DFT results

* amorphous MoO3 with 4.1 OH per nm² (a model of molybdenum's native oxide), reaction Ru(EtCp)2 → C14H17Ru* + H* (by C-H scission; Ru(EtCp)2 = bis(ethylcyclopentadienyl)ruthenium) at a full inhibitor layer of butylphosphonic acid (bound by BuPO3H2 + OH* → PC4H10O3* + H2O; 3.4 per nm²), less one molecule per cell,, 1.46 nm² cell: optB88-vdW//r²SCAN+rVV10 (remark: not checked against measurements; its electronic state is in doubt; may be too low, as electrons probably enter the slab's coarsely sampled conduction band; one patch of a glass that a learned potential made; the reference layer relaxed to a lower form) ΔE$_{rxn}$ (separated reactants → adsorbed products) -0.20 eV
* bare copper(111), reaction Si(NCO)4 → Si(NCO)3* + NCO* at a full inhibitor layer of aniline (bound by aniline → C6H6N* + ½ H2; 5.4 per nm²), less one molecule per cell,, 1.48 nm² cell: rev-vdW-DF2//r²SCAN+rVV10 (remark: not checked against measurements; a surface atom is drawn up, over an unknown barrier) ΔE$_{rxn}$ (separated reactants → adsorbed products) 1.73 eV
* amorphous HfO$_2$ with 6.7×10¹⁴ OH/cm², reaction O-H* + Hf(NO3)4 → O-Hf(NO3)3* + HNO3 at a full inhibitor layer of acetic acid (bound by AcOH + OH* → C2H3O2* + H2O; 6.7 per nm²), less one molecule per cell,, 1.19 nm² cell: ωB97M-V//r²SCAN+rVV10 (remark: not checked against measurements; a surface atom is drawn up, over an unknown barrier; one patch of a glass that a learned potential made) ΔE$_{rxn}$ (separated reactants → adsorbed products) -0.85 eV, net reaction energy with reactants and products at infinite separation -0.34 eV
* (NH$_2$ + H)/Si(100)-(2×1) (1 NH$_2$ and 1 H per dimer, all NH$_2$ on the same side of the row), reaction MoOCl4 → MoCl4* + O*, 1.18 nm² cell: rev-vdW-DF2//r²SCAN+rVV10 (remark: not checked against measurements) ΔE$_r$ for forming the adsorbed products from the non-interacting reactants, with the surface annealed -2.43 eV
* amorphous Si$_3$N$_4$ with 4.3 NH$_2$ and 4.3 NH per 100 Å² of surface, reaction Ru(tmm)(CO)3 → Ru(tmm)(CO)2* + CO (Ru(tmm)(CO)3 = tricarbonyl(trimethylenemethane)ruthenium) at a full inhibitor layer of pinacolborane (bound by HBpin + H* → BC6H12O2* + H2; 1.7 per nm²), 1.16 nm² cell: rev-vdW-DF2//r²SCAN+rVV10 (remark: not checked against measurements; a spectator ligand has slipped on or left its metal; its edge-sharing tetrahedra may be unusually reactive; one patch of a glass that a learned potential made; the slab has a lower form) ΔE$_{rxn}$ (separated reactants → adsorbed products) 1.84 eV, net reaction energy with reactants and products at infinite separation 2.04 eV
* hydroxylated monoclinic ZrO2(-111), with 4.5 bridging OH per nm², carrying the product of O-H* + Ru(EtCp)(dmpd) → O-Ru(EtCp)* + Hdmpd, reaction Ru(EtCp)* + H2 → RuH* + EtCpH, 1.33 nm² cell: optB88-vdW//r²SCAN+rVV10 (remark: not checked against measurements) net reaction energy with reactants and products at infinite separation 2.79 eV
* Cu2O(100) with 5.6 bridging OH per nm² (a model of copper's native oxide), carrying the product of Ru(cymene)(chd) → C16H21Ru* + H* (by C-H scission, and then H2O leaves to the gas, taking the surface's OH with it), reaction Ru(cymene)(C6H7)* + H2 → RuH(C6H7)(cymene·H)*, 1.43 nm² cell: rev-vdW-DF2//r²SCAN+rVV10 (remark: not checked against measurements; the precursor's own reaction is doubtful) ΔE$_{rxn}$ (separated reactants → adsorbed products) 1.03 eV
* bare tungsten(110), reaction C2H5S* + H2 → C2H6S + H* at a full inhibitor layer of diethyl sulfide (bound by Et2S → C2H5S* + C2H5*; 2.7 per nm²), 1.48 nm² cell: r²SCAN+rVV10 (remark: this method missed its lab check on layers' densities and losses; the reference surface relaxed to a lower form) net reaction energy with reactants and products at infinite separation 1.75 eV
* clean TiN(100), reaction SiC3H9* + Cl* → SiC2H6Cl* + CH3* at a full inhibitor layer of chlorotrimethylsilane (bound by SiMe3Cl → SiC3H9* + Cl*; 2.2 per nm²), 1.78 nm² cell: r²SCAN+rVV10 (remark: this method missed its lab check on layers' densities and losses; the products may lie far above their lowest places) reaction energy to the adsorbed products 0.56 eV
* bare ruthenium(0001), reaction CCTBA → Co2(CO)5(C6H10)* + CO* (CCTBA = dicobalt hexacarbonyl tert-butylacetylene) at a full inhibitor layer of butanethiol (bound by BuSH → C4H9S* + ½ H2; 5.7 per nm²), less one molecule per cell,, 1.57 nm² cell: r²SCAN+rVV10 (remark: not checked against measurements; a spectator ligand has slipped on or left its metal; other bonds change too) ΔE$_{rxn}$ (separated reactants → adsorbed products) 0.66 eV
* low-cristobalite SiO$_2$(101) carrying 4.9 Si-H moieties per nm², reaction Si-H* + Hf(NEtMe)4 → Si-NEtMe* + HfH(NEtMe)3 (Hf(NEtMe)4 = tetrakis(ethylmethylamido)hafnium), 1.63 nm² cell: HSE06-D3(BJ)//r²SCAN+rVV10 (remark: not checked against measurements) ΔE$_{rxn}$ (separated reactants → adsorbed products) -0.35 eV, net reaction energy with reactants and products at infinite separation 0.05 eV, byproduct desorption energy, E$_{des}$ 0.40 eV
* bare molybdenum(110), reaction C8H20NSi* + H2 → SiMe2(nBu)(NMe2) + H* at a full inhibitor layer of butyl(dimethylamino)dimethylsilane (bound by SiMe2(nBu)(NMe2) → SiC8H20N* + ½ H2; 2.0 per nm²), 1.54 nm² cell: r²SCAN+rVV10 (remark: this method missed its lab check on layers' densities and losses) ΔE$_{rxn}$ (separated reactants → adsorbed products) -0.59 eV, net reaction energy with reactants and products at infinite separation 0.58 eV, byproduct desorption energy, E$_{des}$ 1.18 eV
* amorphous Ta2O5 with 4.7 OH per nm², carrying the product of O-H* + Mo(C6H6)2 → O-Mo(C6H6)(C6H6·H)*, reaction Mo(C6H6)(C6H6·H)* + H2 → Mo(C6H6·H)(H2)* + C6H6 (with the co-reactant's H-H bond parted), 1.27 nm² cell: ωB97M-V//r²SCAN+rVV10 (remark: not checked against measurements; one patch of a glass that a learned potential made; the slab has a lower form) net reaction energy with reactants and products at infinite separation 1.37 eV
* amorphous InGaZnO$_4$ with 6.9×10¹⁴ OH/cm², reaction O-H* + HfCp(NMe2)3 → O-Hf(C5H5)(NMe2)2* + HNMe2 (HfCp(NMe2)3 = (cyclopentadienyl)tris(dimethylamido)hafnium), 1.16 nm² cell: rev-vdW-DF2//r²SCAN+rVV10 (remark: not checked against measurements; one patch of a glass that a learned potential made; the slab has a lower form) ΔE$_{rxn}$ (separated reactants → adsorbed products) -1.99 eV, net reaction energy with reactants and products at infinite separation -1.50 eV, byproduct desorption energy, E$_{des}$ 0.49 eV
* AlN(0001), with NH2 on three in four of the top Al atoms and NH3 on the rest, carrying the product of Mo(MeCp)(CO)2(NO) → Mo(MeCp)(CO)(NO)* + CO, reaction Mo(MeCp)(CO)(NO)* + H2 → MoH(CO)(NO)* + MeCpH, 1.00 nm² cell: r²SCAN+rVV10 (remark: not checked against measurements; other bonds change too; the polar slab has an unscreened field; the reference surface relaxed to a lower form) ΔE$_{rxn}$ (separated reactants → adsorbed products) 0.99 eV, byproduct desorption energy, E$_{des}$ 0.76 eV
* pristine C54-TiSi$_2$(001), reaction Ru(acac)3 → C15H20O6Ru* + H* (by C-H scission; Ru(acac)3 = tris(acetylacetonato)ruthenium), 1.57 nm² cell: RPBE//r²SCAN+rVV10 (remark: not checked against measurements; other bonds change too; the slab has a lower form) ΔE$_{rxn}$ (separated reactants → adsorbed products) -1.80 eV
* amorphous WO3 with 4.1 OH per nm² (a model of tungsten's native oxide), carrying the product of O-H* + Ru(tmm)(CO)3 → O-Ru(CO)3(tmm·H)*, reaction Ru(CO)3(tmm·H)* + H2 → Ru(CO)2(tmm·H)(H2)* + CO, 1.46 nm² cell: HSE06-D3(BJ)//r²SCAN+rVV10 (remark: not checked against measurements; one patch of a glass that a learned potential made) net reaction energy with reactants and products at infinite separation 1.49 eV
* amorphous RuO$_2$ film on Ru(0001) bearing 3.8 OH/nm² (model of the native oxide on Ru), reaction AlMe2(OiPr) → C5H12AlO* + H* (by C-H scission; AlMe2(OiPr) = isopropoxodimethylaluminium), 1.57 nm² cell: RPBE//r²SCAN+rVV10 (remark: not checked against measurements; a structure isn't fully relaxed; its electronic state is in doubt; one patch of a glass that a learned potential made; other bonds change too; the reference surface relaxed to a lower form) ΔE$_{rxn}$ (separated reactants → adsorbed products) 0.30 eV